DFT results

| Compound | System | Method | Principal ¹³C hyperfine value (smallest in size) [MHz] | Principal ¹³C hyperfine value (middle in size) [MHz] | Principal ¹³C hyperfine value (largest in size) [MHz] | Core-polarization part of the isotropic ¹³C hyperfine coupling [MHz] |
|---|---|---|---|---|---|---|
| diamond (C) | Mg–vacancy complex (Mg_C–v_C), charge -2, spin 1, about D3d symmetry, nucleus: C with 4 C at 1.50 to 1.55 Å, 1.5 Å from the atom with the most spin, mean of 6 alike | HSE06 hybrid DFT | -4.27 | -5.35 | -5.58 | 0.50 |